compound	space group	theory	result
RbCrSe$_{2}$	C2/c	SevenNet-0 (machine-learned potential)	elastic Debye temperature 108.4 K
Ba3Ti2O3S4	P63	HSE	calculated band gap 2.09 eV